Simulation summary

- 4H-SiC, Ca atom occupying a C lattice site, 4H polytype, hexagonal (h) C site, charge -1, 1 unpaired electron, Ca relaxed off the site, no free-carrier scattering, 1e20 defects/cm³: r2SCAN + T-matrix and Boltzmann transport (remark: this method missed its lab check on dopants that give free carriers; the defect's scattering is probably a little low; leaves out scattering by the defect's spin or reorientation; rough, as an atom is too loosely held to be harmonic; its structure depends on the supercell's size) mean inverse phonon lifetime at 2 THz from defect-induced force-constant changes alone 0.62 ns⁻¹, mean inverse phonon lifetime at 3 THz from defect-induced force-constant changes alone 120 ns⁻¹, mean inverse phonon lifetime at 4 THz from defect-induced force-constant changes alone 12 ns⁻¹, mean inverse phonon lifetime at 6 THz from defect-induced force-constant changes alone 130 ns⁻¹, mean inverse phonon lifetime at 8 THz from defect-induced force-constant changes alone 200 ns⁻¹, mean inverse phonon lifetime at 12 THz from defect-induced force-constant changes alone 170 ns⁻¹
- InGaZnO$_4$ [P2/m], Pt atom occupying a Ga lattice site, Ga and Zn ordered in rows, charge 0, spin 1/2, about Cs symmetry, nucleus: Ga with 5 O at 1.88 to 2.14 Å, 5.46 Å from the atom with the most spin: r2SCAN on HSE06 geometries (remark: the isotropic part lacks core polarization; in a test radical the isotropic part was over 25% off the all-electron value) gallium-69 contact hyperfine constant 12.0 MHz, anisotropic part (A∥ − a$_{iso}$)/2 of the ⁶⁹Ga hyperfine interaction 0.51 MHz
- added Ru atom in a-Si$_3$N$_4$, charge +1, Fermi level at the gap centre, ⟨lowest-energy site⟩ averaged over the simulation cells: r2SCAN+rVV10 on r2SCAN geometries (remark: not checked against measurements; a learned potential made the glass; the guest binds to a flaw of the glass in some cells) heat of solution relative to bulk Ru 2.65 eV, solution energy referenced to the isolated Ru atom -4.02 eV
- C [Fd$\bar{3}$m], H at an interstitial site: r2SCAN with HSE06 band edges (remark: not checked against measurements) maximum stable charge state 1 e, q$_{min}$ (lowest stable charge state) -1 e